Computed values

Q: What does r2SCAN+rVV10 give for cubic perovskite BaMoO3 (Pm-3m)?
A: The average volume per atom is 13.1 Å^3/atom.